CuCd2GaS4 [I-42m, No. 121]; the study of doping limits (r2SCAN, against HSE06's band edges); n-type doping limit below the conduction-band bottom 0.15 eV; p-type doping limit above the valence-band top 0.53 eV; lower doping limit 0.15 eV
Mg3ZnS4 [Pm-3m, No. 221]; r2SCAN+U, scaled to measurement; energy of Mn²⁺'s emission from r2SCAN+U 1.54 eV
ZnSnSbP [Cc, No. 9], temperature: 300, carriers: electrons, doping: 19; r2SCAN meta-GGA; electronic permittivity, as AMSET was given it 14.2; static permittivity, as AMSET was given it 16.3; polar phonon's effective energy 31 meV; longitudinal modulus, as AMSET was given it 104 GPa
Ag2In2GeSe6 [Cc, No. 9]; r2SCAN meta-GGA; bulk modulus 32 GPa
Ba3Pd2Zn [Pnma, No. 62]; r2SCAN meta-GGA; theoretical band gap 0.0 eV
Zr5Sb3N [P63/mcm]; r2SCAN meta-GGA; bulk modulus 129 GPa
Fe2MnSi [Fm-3m], (110) surface; r2SCAN meta-GGA; adsorption energy of O by r2SCAN -1.561 eV
DyAg2In [Fm-3m, No. 225]; r2SCAN meta-GGA (remark: 4f moments left out); net moment 0.0 μB/atom
Cu3AsS4 [Pmn21, No. 31]; DD-r2SCANH with spin-orbit coupling; excess of the least direct gap over the band gap by DD-r2SCANH 0.00 eV
(021)-oriented La4Ge7 surface [C2221, No. 20]; r2SCAN meta-GGA; surface energy 0.8 J/m2
Tb2Ir2Hg [C2/c, No. 15], neutral Tb vacancy; DFT (PBEsol) (remark: 4f moments left out); change of the net moment by a vacancy 0.00 μB
TlPrS2 [R-3m, No. 166]; r2SCAN+rVV10; volume 28 Å³/atom
aluminum orthotantalate [C2/m, No. 12]; DD-r2SCANH with spin-orbit coupling; excess of the least direct gap over the band gap by DD-r2SCANH 0.32 eV
(01-12)-oriented La2Rh3Ge surface [R-3m, No. 166]; r2SCAN meta-GGA; work function 3.2 eV
NiNb2O6 [P-1]; r2SCAN+U (remark: the magnetic order is undecided); largest atomic moment 1.70 μB; magnetisation 0.21 T; lead of parallel spins over the best other order 0.0 meV per magnetic atom
(312)-oriented TaW7 surface [P4/mmm, No. 123]; r2SCAN meta-GGA; work function 4.2 eV
As4Te4 [P21/c]; HSE06 hybrid DFT; theoretical least direct gap 1.18 eV; theoretical band gap with spin-orbit coupling 0.68 eV
ZrGe2O6 [P-31m, No. 162]; G0W0 from r2SCAN; theoretical band gap by G0W0 5.89 eV
Nb5Pd4P4 [I4/m, No. 87]; r2SCAN meta-GGA; mean linear thermal expansion at 300 K in the full quasi-harmonic approximation by r2SCAN 9.4 10⁻⁶/K; share of the positive part of the expansion at 300 K that modes with a negative Grüneisen parameter cancel, by r2SCAN 0.00 %
(10-10)-oriented langasite-type Ba3Zn3(TeO6)(PO4)2 surface; r2SCAN+rVV10; ionization energy 5.7 eV
CrHfTe4 [P2/m, No. 10]; r2SCAN+rVV10; lowest plasma frequency of any direction 2.45 eV; highest plasma frequency of any direction 3.64 eV; plasma frequency along a 3.16 eV; plasma frequency along b 3.64 eV; plasma frequency along c 2.46 eV; root-mean-square Fermi velocity 5.47 10⁵ m/s
(11-2)-oriented MgAg2Cd2 surface [C2/m, No. 12]; r2SCAN meta-GGA (remark: on (11−2), nearest to Mg); barrier to splitting adsorbed CO2 in r2SCAN 1.22 eV; barrier to splitting gaseous CO2 in r2SCAN 0.651 eV; energy of CO2's fragments side by side in r2SCAN 0.22 eV; transition-state energy for splitting CO2 in r2SCAN 0.65 eV
Y5SiTe4 [C2/m]; r2SCAN+rVV10; volume 28 Å³/atom
SrCa7Ta12O38 [R3], (10-11) surface; r2SCAN meta-GGA; surface energy 0.9 J/m2